Computed values

Al5AsSb4 (R3m); WC; formation energy -0.19 eV atom⁻¹
GeSi3O8 (C2/m), fixed SnSi3O8 cell; HSE06@PBE; theoretical band gap 4.34 eV